DFT results

We ran r2SCAN meta-GGA on Ga substituting for Si in Co2AlSi in Fm-3m (1 in 8) and found that its density of states N(E) averaged over approximately E_F ± 0.4 eV is 0.306 states/eV per atom, its spin polarization near the Fermi level is 51.71 %, its total spin magnetic moment of the cell is 9.293 Bohr magnetons and its largest on-site spin moment is 0.715 Bohr magnetons. When Ta2Cr2C3 in P-1 is calculated with r2SCAN meta-GGA, the density of states N(E) averaged over approximately E_F ± 0.4 eV is 0.475 states/eV per atom. When Re_Ti in Rh3Ti in Pm-3m (12.5% Re) is calculated with mTASK, the density of states N(E) averaged over approximately E_F ± 0.4 eV is 0.628 states/eV per atom. We ran GGA-PBEsol on Al5Cu7Zr in C2 and found that its density of states N(E) averaged over approximately E_F ± 0.4 eV is 0.296 states/eV per atom. We ran r2SCAN+D3(BJ) on WNb5CN5 in Cm and found that its density of states N(E) averaged over approximately E_F ± 0.4 eV is 0.200 states/eV per atom. We ran GGA-PBEsol on CoUGe in Pnma and found that its density of states N(E) averaged over approximately E_F ± 0.4 eV is 1.611 states/eV per atom, its spin polarization near the Fermi level is 42.04 % and its largest on-site spin moment is 1.034 Bohr magnetons. We ran GGA-PBEsol on Cd_Cu (site 1 of 2) in Cu3MnTi8 in P4/mmm (1 in 12) and found that its density of states N(E) averaged over approximately E_F ± 0.4 eV is 1.014 states/eV per atom. When NiCo3Si8 in P4/mmm is calculated with HSE06 hybrid DFT, the density of states N(E) averaged over approximately E_F ± 0.4 eV is 0.213 states/eV per atom. When Pb_Ga (11-fold site) in Ga4Mg7 in P-6m2 (1 in 12) is calculated with HSE06 hybrid DFT, the density of states N(E) averaged over approximately E_F ± 0.4 eV is 0.268 states/eV per atom. When Br_Te (next to 1 Mo and 2 Ta) in Mo3TaSe6Te2 in P1 (1 in 4) is calculated with r2SCAN+D3(BJ), the density of states N(E) averaged over approximately E_F ± 0.4 eV is 0.227 states/eV per atom. When Ta_Hf in Rh3RuHf4 in I4/mmm (1 in 16) is calculated with r2SCAN meta-GGA, the density of states N(E) averaged over approximately E_F ± 0.4 eV is 0.759 states/eV per atom. We ran GGA-PBEsol on Sb_In^{0} in ordered In0.5Ga1.5NSb in R3m (32-atom cell) and found that its density of states N(E) averaged over approximately E_F ± 0.4 eV is 0.264 states/eV per atom. We ran r2SCAN meta-GGA on Y6As2P3Bi in C2 and found that its density of states N(E) averaged over approximately E_F ± 0.4 eV is 0.105 states/eV per atom and its energy relative to the composition-weighted average of Y6As5Bi and Y6P5Bi in their C2/m forms is 4.708 meV per atom. We ran optB88-vdW on P_Se (site 2 of 2) in MoNb2Se2Te4 in P3m1 (12.5% P) (remark: doubtful: the cells may differ in a second way, such as a distortion that only some of them made, so their differences needn't come from the stated change) and found that its density of states N(E) averaged over approximately E_F ± 0.4 eV is 0.648 states/eV per atom. When Co_Al^{0} (next to 6 Al, 2 Co, 4 Ni and 2 Rh) in Al6Ni4CoRh in Pmm2 (24-atom cell) is calculated with HSE06 hybrid DFT, the density of states N(E) averaged over approximately E_F ± 0.4 eV is 0.234 states/eV per atom, the spin polarization near the Fermi level is 7.36 % and the largest on-site spin moment is 2.220 Bohr magnetons. We ran r2SCAN+D3(BJ) on Ag_Mg in Sn2Cu2Mg2Sr in R-3m (1 in 8) (remark: doubtful: this method may have relaxed the cell to another structure than the given one) and found that its density of states N(E) averaged over approximately E_F ± 0.4 eV is 0.233 states/eV per atom. We ran r2SCAN+SOC on Cd_Sn (5-fold site) in Sn3InAg4Ba2 in C222 (1 in 9) and found that its density of states N(E) averaged over approximately E_F ± 0.4 eV is 0.469 states/eV per atom. When Ta3AsP2 in P-6m2 is calculated with GGA-PBEsol, the density of states N(E) averaged over approximately E_F ± 0.4 eV is 0.188 states/eV per atom. We ran HSE06 hybrid DFT on Pb_Ga in hexagonal Ga3Pu (1 in 18) (remark: not the ground state) and found that its density of states N(E) averaged over approximately E_F ± 0.4 eV is 0.279 states/eV per atom, its spin polarization near the Fermi level is 2.92 % and its total spin magnetic moment of the cell is 30.19 Bohr magnetons. When Ti_Zr (site 1 of 2) in Co3ZrB2 in R-3m (1 in 6) is calculated with GGA-PBEsol, the density of states N(E) averaged over approximately E_F ± 0.4 eV is 0.580 states/eV per atom. When a neutral N-on-Ga antisite in Zr10Ga6N in P-31m (34-atom cell) is calculated with r2SCAN+D3(BJ), the density of states N(E) averaged over approximately E_F ± 0.4 eV is 0.705 states/eV per atom. We ran r2SCAN+SOC on AlZn2Y2 in P4/mbm and found that its density of states N(E) averaged over approximately E_F ± 0.4 eV is 0.768 states/eV per atom. When As_Bi in BiRh3Mg3 in R-3m (1 in 4) is calculated with HISS, the density of states N(E) averaged over approximately E_F ± 0.4 eV is 0.333 states/eV per atom. When Ga_Ni in inverse spinel Fe2NiO4 in Imma (1 in 4) is calculated with GGA-PBEsol (remark: doubtful: the moment doesn't fit the electron count, so bands are partly filled on this k-mesh), the density of states N(E) averaged over approximately E_F ± 0.4 eV is 0.631 states/eV per atom, the spin polarization near the Fermi level is -75.99 %, the total spin magnetic moment of the cell is 20.79 Bohr magnetons and the largest on-site spin moment is 3.362 Bohr magnetons. We ran r2SCAN meta-GGA on Ta_Nb^{0} in NbTa4TiC6 in P3m1 (48-atom cell) and found that its density of states N(E) averaged over approximately E_F ± 0.4 eV is 0.310 states/eV per atom. We ran HSE06 hybrid DFT on Sc_Y^{0} in ScYGe2 in Pmc21 (32-atom cell) and found that its density of states N(E) averaged over approximately E_F ± 0.4 eV is 0.379 states/eV per atom. We ran HSE06 hybrid DFT on W_Nb in CuNbHfSi2 in C2/m (1 in 6) and found that its density of states N(E) averaged over approximately E_F ± 0.4 eV is 0.219 states/eV per atom. When Al_As^{0} in AlTi6As2 in P31m (27-atom cell) is calculated with r2SCAN meta-GGA, the density of states N(E) averaged over approximately E_F ± 0.4 eV is 0.698 states/eV per atom. We ran DFT-LDA on Nb substituting for W in Ta3W2 in I4/mmm (1 in 10) and found that its density of states N(E) averaged over approximately E_F ± 0.4 eV is 0.956 states/eV per atom. When TiPt5P in P4/mmm is calculated with optB88-vdW, the density of states N(E) averaged over approximately E_F ± 0.4 eV is 0.622 states/eV per atom. When V_Sc^{0} (next to 2 Ag and 6 Al) in Al3AgSc4 in Pmmm (32-atom cell) is calculated with GGA-PBEsol, the density of states N(E) averaged over approximately E_F ± 0.4 eV is 0.703 states/eV per atom. When 1T-VSe2 is calculated with r2SCAN+D3(BJ), the density of states N(E) averaged over approximately E_F ± 0.4 eV is 0.581 states/eV per atom, the spin polarization near the Fermi level is 78.59 % and the largest on-site spin moment is 1.319 Bohr magnetons.